A C atom (in C2H5S; bonded to 3 H and C) of reacted EtSH (split into C2H5S (on Zn) and H (on O)) on unfunctionalized (10-10) face of ZnO in the wurtzite structure (adsorption density 0.75 nm⁻²) was studied in r2SCAN+rVV10 (remark: other products may be lower), where its shortest C–H bond length equals 1.09 Å, its maximum C–H bond length equals 1.10 Å, its interatomic distance between bonded C atoms equals 1.52 Å and its perpendicular height above the outermost heavy atom of the adsorbate-free substrate equals 2.4 Å.